Task: estimate the r²SCAN on HSE06 geometries result for substitutional Mo on the Ti site (Mo(Ti)) in rutile (titanium dioxide) (charge 0, spin 1, about C2h symmetry).
Answer: total spin-up minus spin-down population of the Mo atoms 1.39 electrons, total spin-up minus spin-down population of the O atoms 0.24 electrons and total spin-up minus spin-down population of the Ti atoms 0.37 electrons

Q: What does DD-PBE0 on HSE06 geometries give for Mo on Zn's site in wurtzite ZnO (space group P63mc) (charge +2, spin 1, about C3v symmetry)?
A: The total spin-up minus spin-down population of the Mo atoms is 1.62 electrons, the total spin-up minus spin-down population of the O atoms is 0.33 electrons and the total spin-up minus spin-down population of the Zn atoms is 0.06 electrons.

Task: estimate the PBEsol on HSE06 geometries result for substitutional Mo on the Zr site (Mo(Zr)) in m-zirconia (charge +1, spin 1/2, about C1 symmetry).
Answer: total spin-up minus spin-down population of the Mo atoms 0.75 electrons, total spin-up minus spin-down population of the O atoms 0.20 electrons and total spin-up minus spin-down population of the Zr atoms 0.05 electrons